Computed values

Q: What does ωB97M-V without VV10//ωB97X-D3(BJ) give for gaseous Cu(nacnac)(PF3) (name: (N,N'-dimethyl-2,4-pentanediiminato)(trifluorophosphine)copper) (remark: not checked against measurements)?
A: The mean static electronic polarisability is 23.8 Å3.

Q: What does ωB97M-V without VV10//ωB97X-D3(BJ) give for gaseous Si(OMe)3(dmae) (name: (2-dimethylaminoethoxy)trimethoxysilane) (remark: not checked against measurements)?
A: The mean static electronic polarisability is 19.9 Å3.

Q: What does ωB97M-V without VV10//ωB97X-D3(BJ) give for gaseous PdCp2 (name: bis(cyclopentadienyl)palladium) (remark: not checked against measurements; a ground state's spin is unsure)?
A: The mean static electronic polarisability is 22.6 Å3.

Task: estimate the ωB97M-V without VV10//ωB97X-D3(BJ) result for gaseous MgCp(NHtBu) (name: (tert-butylamido)(cyclopentadienyl)magnesium) (remark: not checked against measurements).
Answer: mean static electronic polarisability 19.7 Å3